The boron–aluminum complex (B(Si)–Al(Si)) in Si-I (net spin 0 μB at charge 0 and 1 μB at charge -1) was studied in DD-r2SCAN (remark: such values missed their lab check), where its full width at half maximum of the emission band at 0 K for electron capture at charge 0 equals 0.12 eV.